Relaxed structures from a DFT study of these cases:
- an N vacancy with added 2 F near the interface of Al2SiO5 on GaN(0001)
- an N vacancy near the interface of Al2SiO5 on GaN(0001)

They can include metastable forms and reference structures, such as a clean host or a free molecule. Learned potentials proposed many of the starting structures, and made any amorphous part.

A periodic cell (Al30F2Ga75H4N74O76Si15, net moment 1 μB), relaxed in r2SCAN:
276
Lattice="11.4785 0 0 -0.4415 11.47 0 0.5053 -0.5656 23.5528" pbc="T T T"
N 3.585 0.927 0.019
N 7.234 8.609 0.035
N 0.994 10.14 0.028
N 0.464 1.667 0.051
N 2.69 3.968 0.077
N 8.069 5.559 0.066
N 10.277 7.851 0.054
N 9.377 10.875 0.064
Ga 8.459 0.729 0.496
Ga 5.381 1.499 0.491
Ga 7.567 3.741 0.54
Ga 3.633 7.536 0.537
Ga 10.68 3.01 0.636
Ga 4.502 4.525 0.571
Ga 1.408 5.301 0.619
Ga 9.871 6.009 0.601
Ga 6.692 6.832 0.62
Ga 0.58 8.336 0.646
Ga 5.845 9.834 0.558
Ga 2.815 10.559 0.584
Ga 2.24 2.196 0.679
Ga 8.932 9.086 0.716
Ga -0.336 11.38 0.703
N 8.469 0.694 2.473
N 5.392 1.452 2.471
N 7.593 3.75 2.503
N 4.505 4.511 2.536
N 3.61 7.566 2.527
N 5.843 9.883 2.519
N 2.753 10.623 2.547
N 2.284 2.2 2.606
N 10.677 2.99 2.578
N 1.416 5.309 2.566
N 9.818 6.048 2.559
N 6.716 6.817 2.576
N 0.555 8.34 2.578
N 8.941 9.106 2.632
N -0.353 11.38 2.618
Ga 5.828 3.242 3.14
Ga 6.715 0.188 3.152
Ga 3.639 0.931 3.182
Ga 0.508 1.705 3.221
Ga 8.9 2.475 3.164
Ga 2.743 4.016 3.165
Ga 11.134 4.775 3.202
Ga 8.04 5.533 3.174
Ga 4.941 6.297 3.168
Ga 1.877 7.073 3.226
Ga 10.269 7.823 3.225
Ga 7.151 8.599 3.201
Ga 4.077 9.343 3.165
Ga 0.995 10.121 3.221
Ga 9.345 10.902 3.219
N 6.724 0.178 5.114
N 8.907 2.471 5.123
N 5.829 3.251 5.098
N 2.734 4.024 5.119
N 11.133 4.769 5.148
N 8.041 5.534 5.134
N 4.94 6.299 5.131
N 4.071 9.353 5.133
N 3.622 0.945 5.157
N 0.505 1.7 5.162
N 1.862 7.081 5.174
N 10.263 7.839 5.174
N 7.15 8.602 5.155
N 0.98 10.13 5.172
N 9.363 10.896 5.167
Ga 5.417 1.472 5.717
Ga 2.265 2.253 5.721
Ga 11.569 -0.084 5.824
Ga 8.481 0.695 5.787
Ga 10.667 2.99 5.772
Ga 7.588 3.749 5.759
Ga 4.502 4.517 5.756
Ga 1.417 5.293 5.779
Ga 9.809 6.047 5.768
Ga 6.704 6.809 5.762
Ga 3.637 7.575 5.796
Ga 0.547 8.356 5.827
Ga 8.917 9.107 5.791
Ga 5.823 9.87 5.788
Ga 2.748 10.605 5.782
N 8.489 0.689 7.743
N 5.403 1.476 7.676
N 2.24 2.267 7.68
N 10.671 2.99 7.728
N 7.58 3.741 7.721
N 4.49 4.507 7.718
N 1.414 5.301 7.73
N 9.82 6.05 7.714
N 6.697 6.808 7.717
N 8.919 9.105 7.749
N 11.572 -0.091 7.803
N 3.638 7.578 7.75
N 0.564 8.386 7.79
N 5.811 9.872 7.754
N 2.75 10.629 7.785
Ga 3.606 0.991 8.045
Ga 6.707 0.196 8.335
Ga 11.136 4.77 8.349
Ga 8.042 5.541 8.299
Ga 0.499 1.712 8.366
Ga 8.915 2.479 8.364
Ga 5.807 3.247 8.368
Ga 2.728 4.035 8.364
Ga 4.94 6.279 8.383
Ga 1.877 7.076 8.384
Ga 10.265 7.836 8.351
Ga 7.148 8.587 8.366
Ga 9.35 10.873 8.426
Ga 4.064 9.337 8.457
Ga 1.006 10.158 8.505
F 3.538 1.511 9.897
N 8.064 5.543 10.229
N 6.713 0.201 10.266
N 0.472 1.699 10.347
N 8.92 2.485 10.332
N 5.792 3.223 10.333
N 11.147 4.755 10.309
N 4.957 6.211 10.34
N 1.881 7.079 10.323
N 10.288 7.811 10.29
N 7.147 8.566 10.316
N 2.71 4.088 10.35
N 4.091 9.229 10.426
N 9.333 10.854 10.416
N 1.036 10.18 10.564
Ga 2.116 2.408 10.93
Ga 7.584 3.8 10.854
Ga 9.814 6.041 10.851
Ga 6.716 6.771 10.884
Ga 0.539 8.315 10.944
Ga 5.852 9.863 10.935
Ga 8.465 0.703 10.971
Ga 10.65 3.016 10.984
Ga 1.388 5.354 10.973
Ga 8.913 9.018 11.014
Ga 11.509 -0.068 11.086
Ga 5.561 1.451 11.083
Ga 4.489 4.487 11.062
Ga 3.657 7.42 11.105
Ga 2.794 10.166 11.471
F 4.053 0.38 11.733
H 9.033 8.665 12.497
O 5.978 10.428 12.628
O 2.229 2.077 12.73
O 7.64 3.858 12.703
O 9.8 5.714 12.706
O 6.826 6.394 12.67
O 8.405 1.093 12.849
O 0.91 8.185 12.755
O 11.104 0.352 12.938
O 5.598 1.903 12.894
O 11.093 3.148 12.894
O 4.13 4.085 12.905
O 1.153 5.443 12.877
O 3.568 6.903 12.864
O 3.312 9.742 13.183
Al 0.615 1.769 13.533
Al 7.237 2.315 13.47
Al 11.107 4.827 13.513
Al 8.204 5.458 13.509
Al 3.907 2.112 13.584
Al 2.161 6.596 13.817
Al 9.518 0.152 13.91
O 8.115 10.078 14.025
Si 6.418 10.074 14.107
Si 0.513 8.779 14.204
Al 6.294 6.995 14.271
Si 4.246 4.675 14.437
O 3.527 0.666 14.452
O 10.457 8.77 14.527
O 1.246 10.187 14.523
Si 2.862 10.568 14.477
O 8.071 7.001 14.64
O 5.914 8.62 14.572
O 8.82 4.471 14.845
O 5.533 5.52 14.825
Al 8.782 8.598 14.867
O 7.239 2.365 15.144
O 4.041 3.146 15.118
O 2.941 5.448 15.118
O 1.176 7.514 15.082
O 6.448 -0.324 15.208
O 0.854 1.752 15.197
O 11.215 5.242 15.294
O 9.789 0.716 15.491
Si 9.777 4.748 16.045
O 3.523 10.209 15.975
Al 0.097 6.758 16.44
O 8.572 9.215 16.431
Al 1.059 0.824 16.577
Si 6.698 2.426 16.604
Al 5.592 -0.375 16.702
O 5.309 1.533 16.84
Al 3.626 2.437 16.798
O 10.112 3.36 16.868
Al 9.491 1.343 17.028
O 1.79 3.518 17.037
Al 2.782 5.067 16.991
O 9.683 6.111 16.96
O 0.756 10.599 16.959
O 6.642 3.892 17.222
O 2.703 0.991 17.272
O 1.46 6.196 17.434
O 11.155 8.156 17.403
Al 2.639 10.655 17.488
O 7.776 1.58 17.56
Al 11.715 3.24 17.735
O 4.046 3.927 17.735
O 3.881 6.632 17.697
O 6.695 6.792 17.722
Si 8.121 9.697 17.849
O 6.508 10.135 17.787
O 11.311 1.388 17.9
Si 0.37 9.419 18.019
O 9.361 -0.291 18.233
Al 8.416 6.736 18.229
O 2.004 9.067 18.264
O 4.198 10.863 18.292
Si 5.312 6.918 18.526
Al 2.405 7.338 18.468
Al 5.597 4.108 18.594
O 8.425 8.441 18.839
O 11.304 4.117 19.179
Al 10.733 0.141 19.271
O 8.801 5.307 19.271
O 4.953 8.321 19.281
Al 5.434 10.081 19.255
O 11.191 10.164 19.254
Al 7.536 1.726 19.407
O 9.161 2.543 19.446
O 5.386 5.603 19.549
O 6.196 2.821 19.631
Si 9.742 4.093 19.67
O 7.092 0.079 19.98
O 2.057 6.958 20.064
O 10.671 0.902 20.911
O 5.353 10.025 21.105
O 1.738 -0.371 21.283
O 7.659 1.981 21.342
O 1.41 2.565 21.29
O 10.101 3.817 21.296
O 2.324 4.723 21.301
O 9.385 7.302 21.287
O 6.353 7.5 21.337
O 2.932 9.055 21.349
O 8.046 9.857 21.342
O 4.603 2.608 21.405
O 0.238 8.64 21.446
Al 9.43 2.144 21.545
Si 6.231 2.936 21.516
O 6.691 4.479 21.491
Al 5.669 5.879 21.507
O 0.264 6.017 21.461
Si 2.423 6.349 21.501
O 4.052 6.681 21.497
Al 4.605 8.437 21.533
Si 6.761 10.803 21.492
Al 0.451 4.232 21.555
Al 7.93 8.139 21.688
Al 0.827 0.991 21.752
Al 3.043 3.202 21.785
Si 1.519 9.593 21.805
Si 10.869 7.314 21.851
H 4.042 0.362 22.551
H 8.538 5.009 22.599
H 9.881 10.231 22.598
N 7.18 -0.337 23.256
N 9.461 1.936 23.429
N 6.308 2.697 23.41
N 2.31 6.526 23.361
N 11.687 4.172 23.499
N 5.472 5.723 23.521
N 4.625 8.738 23.492

A periodic cell (Al30F2Ga75H4N74O76Si15, net moment 1 μB), relaxed in r2SCAN:
276
Lattice="11.4785 0 0 -0.4415 11.47 0 0.5053 -0.5656 23.5528" pbc="T T T"
N 3.586 0.924 0.021
N 7.239 8.601 0.028
N 0.994 10.135 0.03
N 0.469 1.666 0.059
N 2.694 3.965 0.08
N 8.074 5.552 0.067
N 10.281 7.846 0.053
N 9.38 10.871 0.062
Ga 8.46 0.728 0.488
Ga 5.383 1.493 0.489
Ga 7.572 3.733 0.543
Ga 3.635 7.531 0.529
Ga 5.85 9.829 0.549
Ga 10.684 3.006 0.644
Ga 4.505 4.518 0.575
Ga 1.417 5.297 0.628
Ga 9.874 6.004 0.604
Ga 6.695 6.825 0.616
Ga 0.584 8.328 0.645
Ga 2.817 10.554 0.581
Ga 2.244 2.193 0.684
Ga 8.934 9.082 0.712
Ga -0.335 11.379 0.705
N 8.472 0.687 2.469
N 5.396 1.441 2.47
N 7.598 3.738 2.508
N 4.507 4.495 2.543
N 3.613 7.551 2.521
N 5.849 9.874 2.511
N 2.755 10.612 2.545
N 2.29 2.189 2.61
N 10.685 2.978 2.588
N 1.423 5.29 2.577
N 9.823 6.034 2.561
N 6.721 6.806 2.573
N 0.558 8.324 2.576
N 8.945 9.098 2.628
N -0.352 11.377 2.62
Ga 6.719 0.179 3.149
Ga 5.833 3.228 3.146
Ga 4.085 9.328 3.15
Ga 3.643 0.92 3.182
Ga 0.521 1.697 3.236
Ga 8.907 2.464 3.171
Ga 2.749 3.996 3.185
Ga 11.139 4.763 3.21
Ga 8.043 5.522 3.174
Ga 4.945 6.282 3.164
Ga 1.881 7.057 3.223
Ga 10.269 7.811 3.22
Ga 7.155 8.589 3.196
Ga 0.992 10.109 3.21
Ga 9.347 10.896 3.216
N 6.728 0.168 5.113
N 8.919 2.457 5.133
N 5.834 3.231 5.106
N 2.74 3.988 5.147
N 8.044 5.518 5.135
N 4.947 6.276 5.126
N 4.083 9.327 5.111
N 3.629 0.921 5.155
N 0.529 1.691 5.185
N 11.139 4.751 5.158
N 1.864 7.054 5.17
N 10.259 7.821 5.168
N 7.154 8.589 5.151
N 0.966 10.11 5.154
N 9.364 10.888 5.165
Ga 5.416 1.452 5.728
Ga 2.744 10.571 5.741
Ga 11.569 -0.092 5.824
Ga 8.482 0.682 5.794
Ga 2.294 2.214 5.776
Ga 10.681 2.971 5.791
Ga 7.594 3.733 5.762
Ga 4.509 4.498 5.767
Ga 1.424 5.266 5.791
Ga 9.812 6.029 5.768
Ga 6.707 6.795 5.758
Ga 3.642 7.552 5.779
Ga 0.545 8.332 5.808
Ga 8.921 9.098 5.786
Ga 5.827 9.86 5.778
N 5.4 1.456 7.688
N 7.587 3.726 7.723
N 4.495 4.49 7.731
N 1.425 5.261 7.745
N 9.821 6.03 7.715
N 6.699 6.798 7.713
N 3.64 7.542 7.728
N 8.923 9.1 7.743
N 5.816 9.869 7.744
N 2.731 10.549 7.696
N 11.568 -0.088 7.801
N 8.489 0.678 7.752
N 2.298 2.197 7.782
N 10.694 2.966 7.752
N 0.555 8.349 7.764
Ga 3.638 0.876 8.106
Ga 8.041 5.53 8.298
Ga 10.259 7.821 8.339
Ga 6.709 0.192 8.354
Ga 0.524 1.695 8.427
Ga 8.924 2.467 8.371
Ga 5.813 3.229 8.367
Ga 2.743 3.998 8.399
Ga 11.138 4.753 8.361
Ga 4.943 6.266 8.383
Ga 1.879 7.053 8.368
Ga 7.152 8.581 8.355
Ga 4.066 9.303 8.405
Ga 0.984 10.13 8.441
Ga 9.353 10.867 8.434
F 3.866 0.364 9.943
N 8.06 5.556 10.228
N 6.716 0.22 10.292
N 8.909 2.486 10.336
N 5.8 3.242 10.331
N 11.139 4.757 10.325
N 4.949 6.228 10.345
N 1.881 7.082 10.306
N 10.284 7.818 10.273
N 7.149 8.575 10.301
N 0.485 1.718 10.416
N 2.717 4.072 10.376
N 4.099 9.209 10.373
N 9.339 10.863 10.428
N 0.978 10.181 10.48
Ga 9.809 6.06 10.847
Ga 7.59 3.817 10.861
Ga 6.712 6.788 10.881
Ga 0.536 8.322 10.92
Ga 5.845 9.866 10.91
Ga 8.469 0.7 10.99
Ga 10.612 3.03 11.022
Ga 1.382 5.371 10.967
Ga 8.912 9.023 11.009
Ga 11.503 -0.049 11.124
Ga 5.631 1.514 11.146
Ga 4.5 4.502 11.052
Ga 3.644 7.448 11.102
Ga 2.023 2.517 11.167
Ga 2.769 10.302 11.175
F 3.724 1.655 11.706
H 9.037 8.656 12.486
O 6.019 10.398 12.604
O 7.65 3.887 12.709
O 9.785 5.796 12.706
O 6.817 6.437 12.673
O 0.926 8.22 12.72
O 8.427 1.099 12.859
O 10.9 3.203 12.945
O 4.185 4.152 12.914
O 1.135 5.471 12.872
O 3.548 7.032 12.886
O 3.344 10.324 12.888
O 11.1 0.393 12.982
O 5.672 1.879 12.972
O 1.981 2.47 12.995
Al 3.866 2.268 13.521
Al 7.292 2.337 13.509
Al 11.072 4.885 13.514
Al 8.195 5.504 13.505
Al 0.454 1.885 13.663
Al 2.161 6.603 13.821
Al 9.512 0.138 13.925
O 8.126 10.064 14.016
Si 6.438 10.088 14.096
Si 0.541 8.81 14.168
Al 6.313 7.059 14.278
O 1.328 10.192 14.434
Si 2.859 10.78 14.352
O 3.385 0.887 14.473
Si 4.292 4.737 14.459
O 10.488 8.868 14.498
O 8.084 7.058 14.632
O 5.878 8.666 14.595
O 8.81 4.538 14.846
O 5.566 5.591 14.849
Al 8.829 8.629 14.876
O 4.108 3.224 15.125
O 2.963 5.492 15.11
O 1.162 7.533 15.059
O 6.502 -0.27 15.169
O 7.332 2.411 15.183
O 0.653 1.813 15.333
O 11.212 5.261 15.3
O 9.718 0.68 15.515
O 3.559 10.33 15.821
Si 9.768 4.771 16.051
Al 0.111 6.768 16.439
O 8.621 9.226 16.444
Al 1.06 0.837 16.623
Si 6.724 2.449 16.616
Al 5.636 -0.344 16.654
O 5.333 1.549 16.81
Al 3.648 2.444 16.756
O 10.087 3.37 16.86
O 0.78 10.594 16.88
Al 9.489 1.349 17.038
O 1.804 3.539 17.009
Al 2.799 5.071 16.991
O 9.69 6.129 16.971
O 6.652 3.908 17.245
O 2.718 1.001 17.26
O 1.48 6.213 17.419
O 11.17 8.169 17.394
Al 2.671 10.657 17.375
O 7.778 1.585 17.584
Al 0.238 3.246 17.68
O 4.05 3.917 17.741
O 3.901 6.623 17.686
O 6.713 6.798 17.728
O 6.537 10.139 17.769
O 11.31 1.394 17.928
Si 8.148 9.703 17.857
Si 0.408 9.435 17.975
Al 8.429 6.74 18.241
O 2.046 9.075 18.185
O 4.221 10.833 18.204
O 9.374 -0.29 18.262
Si 5.327 6.914 18.522
Al 2.431 7.349 18.451
Al 5.591 4.101 18.607
O 8.44 8.445 18.849
O 11.31 4.12 19.132
Al 5.439 10.078 19.22
O 11.261 10.2 19.215
Al 10.755 0.147 19.279
O 8.813 5.308 19.278
O 4.955 8.32 19.265
Al 7.543 1.729 19.419
O 9.169 2.545 19.465
O 6.196 2.817 19.642
O 5.39 5.603 19.551
Si 9.765 4.095 19.657
O 7.087 0.08 19.975
O 2.069 6.967 20.045
O 10.681 0.897 20.921
O 5.347 10.021 21.081
O 1.745 -0.367 21.295
O 7.666 1.98 21.349
O 1.416 2.567 21.301
O 10.135 3.823 21.285
O 2.333 4.724 21.296
O 9.393 7.292 21.286
O 6.353 7.497 21.333
O 2.927 9.05 21.349
O 8.042 9.851 21.337
O 4.607 2.601 21.415
O 0.231 8.649 21.442
Al 9.441 2.152 21.536
Si 6.236 2.933 21.52
O 6.691 4.477 21.495
Al 5.667 5.877 21.506
O 0.297 6.028 21.465
Si 2.414 6.353 21.489
O 4.048 6.682 21.495
Al 4.603 8.437 21.525
Si 6.755 10.795 21.481
Al 0.468 4.233 21.573
Al 7.934 8.131 21.68
Al 0.833 0.993 21.761
Al 3.05 3.202 21.788
Si 1.518 9.594 21.808
Si 10.876 7.315 21.851
H 4.041 0.362 22.553
H 8.541 5 22.599
H 9.887 10.229 22.596
N 7.179 -0.343 23.247
N 9.468 1.937 23.427
N 6.312 2.692 23.416
N 2.314 6.521 23.361
N 11.694 4.17 23.509
N 5.474 5.716 23.521
N 4.628 8.735 23.486

A periodic cell (Al30F2Ga75H4N74O76Si15, charge +1), relaxed in r2SCAN:
276
Lattice="11.4785 0 0 -0.4415 11.47 0 0.5053 -0.5656 23.5528" pbc="T T T"
N 3.583 0.923 0.031
N 7.235 8.6 0.038
N 0.991 10.134 0.039
N 0.466 1.666 0.067
N 2.691 3.963 0.086
N 8.07 5.551 0.077
N 10.279 7.845 0.061
N 9.376 10.87 0.073
Ga 8.457 0.726 0.491
Ga 5.38 1.491 0.493
Ga 7.568 3.732 0.546
Ga 3.631 7.529 0.527
Ga 10.681 3.007 0.645
Ga 4.501 4.516 0.577
Ga 1.413 5.296 0.627
Ga 9.872 6.002 0.605
Ga 6.691 6.823 0.619
Ga 0.582 8.327 0.648
Ga 5.847 9.828 0.551
Ga 2.814 10.552 0.583
Ga 2.24 2.193 0.687
Ga 8.932 9.079 0.715
Ga -0.338 11.378 0.708
N 8.467 0.686 2.477
N 5.391 1.44 2.48
N 7.594 3.736 2.516
N 3.61 7.55 2.526
N 5.846 9.874 2.518
N 2.287 2.188 2.618
N 10.681 2.977 2.594
N 4.503 4.493 2.55
N 1.42 5.288 2.582
N 9.819 6.033 2.567
N 6.717 6.805 2.58
N 0.554 8.323 2.582
N 8.941 9.097 2.635
N 2.751 10.611 2.553
N -0.356 11.377 2.627
Ga 5.828 3.227 3.148
Ga 4.081 9.326 3.148
Ga 6.714 0.178 3.152
Ga 3.639 0.919 3.184
Ga 0.518 1.697 3.236
Ga 8.904 2.463 3.171
Ga 2.745 3.996 3.184
Ga 11.135 4.762 3.208
Ga 8.039 5.52 3.173
Ga 4.941 6.281 3.162
Ga 1.878 7.056 3.221
Ga 10.265 7.81 3.22
Ga 7.151 8.588 3.195
Ga 0.988 10.108 3.209
Ga 9.343 10.895 3.216
N 6.722 0.169 5.12
N 8.915 2.456 5.138
N 5.829 3.229 5.113
N 8.038 5.517 5.138
N 4.942 6.274 5.128
N 4.078 9.326 5.114
N 3.624 0.92 5.164
N 0.526 1.691 5.191
N 2.736 3.986 5.152
N 11.135 4.749 5.16
N 1.859 7.054 5.173
N 10.254 7.82 5.171
N 7.149 8.589 5.153
N 0.96 10.11 5.157
N 9.358 10.889 5.169
Ga 5.41 1.452 5.73
Ga 2.739 10.568 5.736
Ga 11.565 -0.092 5.819
Ga 8.477 0.682 5.792
Ga 2.29 2.214 5.775
Ga 10.677 2.971 5.788
Ga 7.59 3.733 5.76
Ga 4.505 4.498 5.766
Ga 1.42 5.265 5.786
Ga 9.807 6.027 5.763
Ga 6.702 6.795 5.754
Ga 3.638 7.55 5.775
Ga 0.541 8.331 5.803
Ga 8.915 9.097 5.78
Ga 5.823 9.859 5.776
N 5.391 1.455 7.696
N 7.583 3.724 7.723
N 4.492 4.489 7.733
N 1.421 5.259 7.741
N 9.817 6.027 7.71
N 6.694 6.797 7.711
N 3.635 7.539 7.726
N 8.917 9.101 7.739
N 5.811 9.87 7.744
N 2.724 10.544 7.693
N 11.563 -0.086 7.8
N 8.482 0.678 7.753
N 2.297 2.195 7.788
N 10.691 2.964 7.752
N 0.55 8.349 7.762
Ga 3.631 0.869 8.097
Ga 8.037 5.53 8.293
Ga 10.252 7.819 8.327
Ga 6.702 0.191 8.353
Ga 0.521 1.697 8.421
Ga 8.921 2.467 8.369
Ga 5.811 3.231 8.367
Ga 2.74 4.002 8.396
Ga 11.134 4.753 8.355
Ga 4.94 6.266 8.382
Ga 1.874 7.05 8.361
Ga 7.145 8.58 8.351
Ga 4.062 9.299 8.397
Ga 0.976 10.129 8.429
Ga 9.346 10.867 8.425
F 3.785 0.362 9.943
N 8.056 5.558 10.221
N 6.701 0.224 10.291
N 8.91 2.485 10.333
N 5.803 3.25 10.329
N 11.137 4.757 10.315
N 4.945 6.23 10.342
N 1.87 7.086 10.297
N 10.274 7.821 10.258
N 7.139 8.58 10.298
N 0.493 1.721 10.409
N 2.713 4.082 10.373
N 4.088 9.209 10.364
N 9.331 10.868 10.415
N 0.963 10.184 10.464
Ga 9.806 6.062 10.837
Ga 7.594 3.822 10.861
Ga 6.709 6.789 10.881
Ga 0.519 8.322 10.907
Ga 5.832 9.866 10.913
Ga 8.463 0.7 10.986
Ga 10.612 3.032 11.019
Ga 1.372 5.379 10.971
Ga 8.904 9.025 11.002
Ga 11.493 -0.044 11.107
Ga 4.499 4.506 11.056
Ga 3.634 7.446 11.095
Ga 5.644 1.528 11.155
Ga 2.018 2.538 11.168
Ga 2.749 10.289 11.155
F 3.743 1.697 11.678
H 9.062 8.671 12.475
O 6.015 10.396 12.604
O 7.654 3.884 12.706
O 9.788 5.801 12.687
O 6.823 6.437 12.669
O 0.912 8.25 12.693
O 8.431 1.092 12.851
O 10.91 3.198 12.928
O 4.186 4.152 12.913
O 1.123 5.468 12.87
O 3.533 7.029 12.874
O 3.326 10.372 12.853
O 11.104 0.384 12.958
O 5.682 1.877 12.974
O 1.985 2.446 12.983
Al 3.875 2.268 13.518
Al 7.304 2.333 13.514
Al 11.052 4.881 13.527
Al 8.205 5.503 13.501
Al 0.455 1.875 13.659
Al 2.168 6.575 13.831
Al 9.517 0.125 13.918
O 8.134 10.051 14.002
Si 6.447 10.083 14.093
Si 0.547 8.813 14.154
Al 6.324 7.055 14.281
Si 2.861 10.788 14.342
O 1.335 10.192 14.425
O 3.396 0.893 14.473
Si 4.305 4.73 14.464
O 10.494 8.865 14.493
O 8.094 7.045 14.63
O 5.884 8.661 14.588
O 8.893 4.525 14.803
O 5.581 5.583 14.842
Al 8.839 8.62 14.877
O 1.175 7.535 15.037
O 4.124 3.217 15.121
O 2.974 5.48 15.112
O 6.521 -0.27 15.164
O 7.351 2.432 15.184
O 0.663 1.803 15.322
O 11.241 5.273 15.307
O 9.721 0.687 15.498
O 3.571 10.329 15.802
Si 9.796 4.774 16.055
Al 0.129 6.779 16.43
O 8.618 9.229 16.436
Al 1.084 0.863 16.635
Si 6.751 2.453 16.621
Al 5.657 -0.35 16.651
O 5.363 1.546 16.807
Al 3.69 2.433 16.756
O 10.103 3.384 16.879
O 0.795 10.614 16.879
Al 9.506 1.326 17.038
O 1.791 3.543 17.033
Al 2.797 5.063 17.004
O 9.688 6.134 16.965
O 2.745 1.008 17.257
O 6.669 3.911 17.253
O 1.488 6.221 17.417
O 11.178 8.187 17.366
Al 2.684 10.657 17.361
O 7.802 1.588 17.588
Al 11.715 3.258 17.724
O 4.062 3.912 17.735
O 3.907 6.618 17.689
O 6.715 6.799 17.728
O 6.547 10.14 17.768
O 11.317 1.399 17.936
Si 8.155 9.7 17.854
Si 0.419 9.445 17.962
Al 8.432 6.74 18.239
O 2.056 9.077 18.171
O 4.232 10.828 18.192
O 9.391 -0.293 18.252
Si 5.33 6.914 18.525
Al 2.441 7.354 18.453
Al 5.601 4.102 18.61
O 8.45 8.444 18.846
O 11.313 4.122 19.184
Al 5.445 10.077 19.22
O 11.275 10.197 19.211
Al 10.765 0.141 19.285
O 8.813 5.314 19.282
O 4.958 8.319 19.269
Al 7.545 1.726 19.424
O 9.165 2.551 19.491
O 6.196 2.812 19.645
O 5.395 5.603 19.555
Si 9.755 4.102 19.682
O 7.096 0.073 19.974
O 2.07 6.971 20.044
O 10.679 0.894 20.927
O 5.347 10.023 21.084
O 1.744 -0.366 21.306
O 1.412 2.567 21.307
O 10.117 3.832 21.311
O 2.331 4.723 21.298
O 9.39 7.287 21.297
O 6.35 7.496 21.341
O 8.042 9.849 21.348
O 7.656 1.967 21.361
O 4.604 2.596 21.422
O 2.925 9.049 21.358
Al 9.434 2.151 21.539
Si 6.232 2.928 21.524
O 6.687 4.472 21.503
Al 5.664 5.875 21.506
O 0.305 6.033 21.474
Si 2.408 6.353 21.489
O 4.045 6.681 21.503
Al 4.602 8.436 21.526
O 0.225 8.653 21.451
Si 6.755 10.794 21.484
Al 0.462 4.233 21.562
Al 7.932 8.129 21.686
Al 0.829 0.993 21.767
Al 3.047 3.202 21.79
Si 1.516 9.595 21.813
Si 10.875 7.316 21.857
H 4.037 0.361 22.563
H 8.538 4.998 22.609
H 9.883 10.227 22.606
N 7.176 -0.346 23.257
N 9.463 1.935 23.435
N 6.309 2.689 23.426
N 2.312 6.519 23.369
N 11.691 4.17 23.512
N 5.471 5.714 23.529
N 4.625 8.735 23.494
